Calculated properties

Calculations on the reaction O-SiH2(NEt2)* + NH2 → O-SiH2(NEtCHMe)* + NH3 (hydrogen abstraction by a radical; following O-H* + SiH2(NEt2)2 → O-SiH2(NEt2)* + HNEt2; the grafted Si is bonded to one O of the surface) on α-cristobalite SiO₂(101) slab with 4.9 single Si–OH groups per square nanometer of surface (1.63 nm² cell) with HSE06-D3(BJ)//r2SCAN+rVV10 with a CCSD(T) cluster correction (remark: not checked against measurements) yield a reaction energy after byproduct desorption, relative to the separated reactants of -0.57 eV, a ΔE (separated reactants → adsorbed products, before desorption) of -0.70 eV and a desorption energy of the gas-phase product of 0.13 eV.